Calculations on P replacing Pb in rock-salt PbSe with DD-RSH-CAM (remark: this method missed its lab check) yield a highest stable charge of 1 e and a lowest stable charge of 0.00 e.

With PBEsol, we obtain for Cu3Sn [Pmmn, orthorhombic] (D0a, cell axes b < c < a, [001] uniaxial tensile loading, transverse and shear stresses relaxed) a true tensile stress (at 15% tensile strain) of 6.76 GPa and a true tensile stress (at 17.5% tensile strain) of 6.51 GPa.